{"compound": "NbSeTe", "space_group": "No. 187", "system": "neutral Se antisite on the Te site (Se_Te), 24-atom cell, μi = μi(pure element)", "method": "PBE+D3(BJ)", "defect formation energy [eV]": -0.68}
{"compound": "WMo7N8", "space_group": "No. 25", "system": "neutral Mo monovacancy (V_Mo) (site 1 of 5), 32-atom cell, μi = μi(pure element)", "method": "PBEsol", "defect formation energy [eV]": 1.41}
{"compound": "InAlN2", "space_group": "I-42d", "system": "neutral Al-on-In antisite, 32-atom cell, from the pure elements", "method": "SevenNet-l3i5 (machine-learned potential)", "defect formation energy [eV]": -2.45}
{"compound": "SnSi5C4Ge2", "space_group": "No. 156", "system": "neutral C monovacancy (V_C) (site 3 of 4), 36-atom cell, μi = μi(pure element)", "method": "PET-OMat-S (machine-learned potential)", "defect formation energy [eV]": 2.44}
{"compound": "CsRb", "space_group": "No. 123", "system": "neutral Rb monovacancy (V_Rb), in the cesium-rich limit, using a cell of 32 atoms", "method": "LDA", "remark": "doubtful: it includes the strain energy of another functional's geometry", "defect formation energy [eV]": 0.31}
{"compound": "ThCr2Si2-type KNi2Se2", "system": "neutral Ni monovacancy (V_Ni), 25-atom cell, μi = μi(pure element)", "method": "LDA", "remark": "doubtful: it includes the strain energy of another functional's geometry", "defect formation energy [eV]": 0.15}
{"compound": "BaSrMgTeO6", "space_group": "F-43m", "system": "neutral Te vacancy, 40-atom cell, from the pure elements", "method": "SCAN", "remark": "doubtful: it includes the strain energy of another functional's geometry", "defect formation energy [eV]": 13.89}
{"compound": "MnSe", "space_group": "P-3m1", "system": "neutral O interstitial, 36-atom cell, Se-rich", "method": "PBE", "remark": "doubtful: it includes the strain energy of another functional's geometry", "defect formation energy [eV]": 0.35}